Calculated properties

Crystal	Space group	Case	Method	Result
Pd2Ba3	#194	-	DFT (r2SCAN)	G 6 GPa; Young's modulus of elasticity 16 GPa
Fe14Si4Te5	#65	-	DFT (r2SCAN)	maximum on-site magnetic moment 2.79 μB; saturation magnetic polarisation J_s 0.00 T; absolute spin polarisation at the Fermi level 0.00 %; energy advantage of parallel spin alignment over the best alternative arrangement -50 meV per magnetic atom
HgBiO2Cl	#11	-	the RPA on parting layers (on PBEsol's orbitals, with r²SCAN+D4's spacing and relaxation)	E_exf (RPA) 35.0 meV Å⁻²
Be2Ge2AsP3	C2	(30-1) surface	the study of adsorption in HSE06+D4 (starting from r²SCAN's structures)	energy of adsorption of CO from the D4-corrected HSE06 hybrid functional -0.92 eV